[WC] YNiSb (F-43m): mean electron effective mass = 0.77 electron masses
[PBEsol] Ruddlesden-Popper CdCs2Cl4: mean electron effective mass = 0.49 electron masses